{"compound": "bare TiN(100)", "system": "trimethylgallium adsorbed on a full inhibitor layer of aniline (bound by aniline → C6H6N* + ½ H2; 4.5 per nm²), 1.78 nm² cell", "method": "r2SCAN+rVV10", "remark": "not checked against measurements", "molecular adsorption energy (negative if bound) [eV]": -0.50}
{"compound": "hydroxylated (-111) surface of monoclinic HfO2 with terminal and bridging OH coverages of 2.3 and 2.3 nm⁻², respectively", "system": "MoO2Cl2 adsorbed on a full inhibitor layer of butanethiol (bound by BuSH + OH* → C4H9S* + H2O; 3.8 per nm²), 1.31 nm² cell", "method": "optB88-vdW//r2SCAN+rVV10", "remark": "not checked against measurements", "molecular adsorption energy (negative if bound) [eV]": -1.13}
{"compound": "bare W(110) surface", "system": "MoOF4 adsorbed on a full inhibitor layer of butanethiol (bound by BuSH → C4H9S* + ½ H2; 6.1 per nm²), 1.48 nm² cell", "method": "optB88-vdW//r2SCAN+rVV10", "remark": "not checked against measurements; the adsorbed precursor is ionized, so this holds only at about one per cell", "molecular adsorption energy (negative if bound) [eV]": -1.22}
{"compound": "amorphous Al2O3 with 7.2 OH/nm²", "system": "MoO2Br2 adsorbed on a full inhibitor layer of acetic acid (bound by AcOH + OH* → C2H3O2* + H2O; 5.4 per nm²), less one molecule per cell,, 1.11 nm² cell", "method": "optB88-vdW//r2SCAN+rVV10", "remark": "not checked against measurements; one patch of a glass that a learned potential made; the reference layer relaxed to a lower form; the slab has a lower form", "molecular adsorption energy (negative if bound) [eV]": -1.11}
{"compound": "a-MoO3 surface (4.1 OH nm⁻²) representing the native oxide of molybdenum", "system": "H2O adsorbed on a full inhibitor layer of butanethiol (bound by BuSH + OH* → C4H9S* + H2O; 4.1 per nm²), 1.46 nm² cell", "method": "rev-vdW-DF2//r2SCAN+rVV10", "remark": "r2SCAN+rVV10 missed its lab check on layers' densities and losses; one patch of a glass that a learned potential made", "molecular adsorption energy (negative if bound) [eV]": -0.43}
{"compound": "amorphous SiO2 with 4.1 OH/nm²", "system": "MoO2Cl2 adsorbed on a full inhibitor layer of octylphosphonic acid (bound by OctPO3H2 + OH* → PC8H18O3* + H2O; 4.1 per nm²), less one molecule per cell,, 1.45 nm² cell", "method": "HSE06-D3(BJ)//r2SCAN+rVV10", "remark": "not checked against measurements; one patch of a glass that a learned potential made; the reference layer relaxed to a lower form; the slab has a lower form", "molecular adsorption energy (negative if bound) [eV]": -0.47}
{"compound": "bare Cu(110) surface", "system": "MoCl5 adsorbed on a full inhibitor layer of (dimethylamino)trimethylsilane (bound by SiMe3(NMe2) → SiC5H14N* + ½ H2; 1.9 per nm²), 1.08 nm² cell", "method": "r2SCAN+rVV10", "remark": "not checked against measurements; the inhibitors move aside, over an unknown barrier", "molecular adsorption energy (negative if bound) [eV]": -3.89}
{"compound": "GaN(0001), with OH on three in four of the top Ga atoms and H2O on the rest", "system": "MoF6 adsorbed, 1.05 nm² cell", "method": "r2SCAN+rVV10", "remark": "not checked against measurements; includes a surface proton's move; the polar slab has an unscreened field; the slab has a lower form", "molecular adsorption energy (negative if bound) [eV]": -1.72}
{"compound": "bare Mo(110) surface", "system": "MoCl5 adsorbed on a full inhibitor layer of hexanethiol (bound by HexSH → C6H13S* + ½ H2; 5.9 per nm²), less one molecule per cell,, 1.54 nm² cell", "method": "r2SCAN+rVV10", "remark": "not checked against measurements; it binds more strongly between the inhibitors; the adsorbed precursor is ionized, so this holds only at about one per cell; the reference layer relaxed to a lower form", "molecular adsorption energy (negative if bound) [eV]": -1.80}
{"compound": "bare Ru(0001) surface", "system": "RuO4 adsorbed on a full inhibitor layer of 1-hexyne (bound by BuCCH → C6H9* + ½ H2; 6.3 per nm²), less one molecule per cell,, 1.57 nm² cell", "method": "r2SCAN+rVV10", "remark": "not checked against measurements; it binds more strongly between the inhibitors; the adsorbed precursor is ionized, so this holds only at about one per cell", "molecular adsorption energy (negative if bound) [eV]": -0.84}
{"compound": "hydroxylated m-ZrO2(-111), bridging OH coverage 4.5 nm⁻²", "system": "tetrakis(dimethylamido)zirconium adsorbed on a full inhibitor layer of acetic acid (bound by AcOH + OH* → C2H3O2* + H2O; 4.5 per nm²), 1.33 nm² cell", "method": "rev-vdW-DF2//r2SCAN+rVV10", "remark": "not checked against measurements", "molecular adsorption energy (negative if bound) [eV]": -0.81}
{"compound": "bare Pt(111)", "system": "bis(acetylacetonato)dicarbonylruthenium adsorbed, 1.67 nm² cell", "method": "optB88-vdW//r2SCAN+rVV10", "remark": "not checked against measurements; its electronic state is in doubt; the adsorbed molecule has a nearly broken bond", "molecular adsorption energy (negative if bound) [eV]": -2.33}
{"compound": "wurtzite CoO(0001) with 5.7 bridging OH per nm² (a model of cobalt's native oxide)", "system": "tetrakis(dimethylamido)hafnium adsorbed on a full inhibitor layer of 3-hexyne (bound by hexyne + H* → C6H11*; 2.8 per nm²), less one molecule per cell,, 1.40 nm² cell", "method": "optB88-vdW//r2SCAN+rVV10", "remark": "not checked against measurements; it binds more strongly between the inhibitors; this method nearly closes the oxide's gap", "molecular adsorption energy (negative if bound) [eV]": -1.19}
{"compound": "bare cubic TaN(100), distorted", "system": "tricarbonyl(cycloheptatriene)molybdenum adsorbed, 1.54 nm² cell", "method": "optB88-vdW//r2SCAN+rVV10", "remark": "not checked against measurements; a structure isn't fully relaxed; its electronic state is in doubt; the adsorbed molecule has a nearly broken bond; the ideal slab's distortion is peculiar to this cell", "molecular adsorption energy (negative if bound) [eV]": -3.39}
{"compound": "OH-terminated hexagonal La2O3(0001) at a coverage of 10.0 OH nm⁻²", "system": "MoF6 adsorbed, 1.20 nm² cell", "method": "optB88-vdW//r2SCAN+rVV10", "remark": "not checked against measurements; includes a surface proton's move; the slab has a lower form; the surface has many forms, and lower ones may exist", "molecular adsorption energy (negative if bound) [eV]": -3.29}
{"compound": "Si(100)-(2×1), with one Cl on each dimer atom", "system": "Si3H8 adsorbed, 1.18 nm² cell", "method": "HSE06-D3(BJ)//r2SCAN+rVV10", "remark": "not checked against measurements", "molecular adsorption energy (negative if bound) [eV]": -0.41}